First-principles data

Ca2Rh3Cu [R-3m] by optB88-vdW → average DOS within approximately ±0.2 eV of the Fermi level 0.964 states/eV per atom
Mg3ZrAg4 [P4/mmm] by DFT-LDA → volume per atom 17.7 A^3/atom